DFT results

r2SCAN with half a core hole predicts that an O atom (of a hydroxyl; neighbours In at 2.19 Å (which has 6 O), In at 2.23 Å (5 O), In at 2.23 Å (5 O); H at 0.986 Å; 0.99 Å from the defect) at interstitial H (charge +1; as a hydroxyl; nearest metals Zn at 2.3 Å, In at 2.6 Å, In at 2.7 Å, In at 2.7 Å and In at 2.8 Å) in amorphous In-Zn oxide (In:Zn = 2:1) (1 eV broadening, energy scale calibrated to ZnO's measured peak) (remark: such values missed their lab check; a learned potential made the glass; the structure isn't a minimum in HSE06) has an O K-edge absorption threshold (taken at a cross-section of 0.25 Mb) of 533.38 eV, an O K-edge XAS centroid (528–548 eV) of 540.24 eV, an energy position of peak 1 of 3 in the O K-edge X-ray absorption near-edge structure of 534.8 eV, an energy of the 2nd of 3 maxima in the oxygen K-edge X-ray absorption spectrum of 540.2 eV and a position of the 3rd of 3 oxygen K-edge X-ray absorption peaks of 546.7 eV.

r2SCAN with a full core hole gives an O atom (neighbours Ga at 1.86 Å (which has 4 O), In at 2.14 Å (6 O), Zn at 2.15 Å (5 O), In at 2.17 Å (6 O)) in amorphous In-Ga-Zn-O (In:Ga:Zn = 3:1:1) (quenched, defect-free, sample ID 8, 1 eV broadening applied, energy calibrant: measured ZnO peak) (remark: such values missed their lab check; a learned potential made the glass) an O K-edge absorption threshold (taken at a cross-section of 0.25 Mb) of 532.56 eV, an O K-edge XAS centroid (528–548 eV) of 538.33 eV, an energy position of peak 1 of 2 in the O K-edge X-ray absorption near-edge structure of 534.6 eV and an energy of the 2nd of 2 maxima in the oxygen K-edge X-ray absorption spectrum of 538.1 eV.

r2SCAN with a full core hole gives a random O atom in amorphous In-Ga oxide (In:Ga = 3:1) (defect-free) (remark: such values missed their lab check; a learned potential made the glass) a ⟨E_onset⟩ of the O K edge (mean of 11 sites coordinated to 3 In, σ_abs = 0.25 Mb, broadening 1 eV, aligned to exp. ZnO peak) of 531.39 eV, a mean O K-edge onset energy of the 16 sites coordinated by 3 In and 1 Ga (at a cross section of 0.25 Mb, 1 eV broadening, aligned to the experimental ZnO peak) of 532.11 eV, a ⟨E_onset⟩ of the O K edge (mean of 11 sites coordinated to 4 In, σ_abs = 0.25 Mb, broadening 1 eV, aligned to exp. ZnO peak) of 531.63 eV, a mean O K-edge onset energy of the 8 sites coordinated by 1 In and 2 Ga (at a cross section of 0.25 Mb, 1 eV broadening, aligned to the experimental ZnO peak) of 532.29 eV, an O K-edge XAS centroid (528–548 eV, 1 eV broadening, calibrated to the measured ZnO peak, averaged over 64 sites) of 538.38 eV and a normalized first moment of the O K-edge XAS over 528–548 eV (1 eV broadening, energy axis aligned to the experimental ZnO peak, lowest of 64 sites) of 537.93 eV.

LAK with a full core hole on r2SCAN geometries predicts that an O atom (neighbours Zn at 1.97 Å (which has 4 O), Zn at 1.98 Å (5 O), In at 2.10 Å (6 O), In at 2.27 Å (5 O)) in amorphous In-Ga-Zn-O (In:Ga:Zn = 1:1:4) (quenched, defect-free, sample ID 6, 1 eV broadening applied, energy calibrant: measured ZnO peak) (remark: such values missed their lab check; a learned potential made the glass) has an O K-edge absorption threshold (taken at a cross-section of 0.25 Mb) of 531.48 eV, an O K-edge XAS centroid (528–548 eV) of 538.55 eV, an energy position of peak 1 of 2 in the O K-edge X-ray absorption near-edge structure of 532.8 eV and an energy of the 2nd of 2 maxima in the oxygen K-edge X-ray absorption spectrum of 537.4 eV.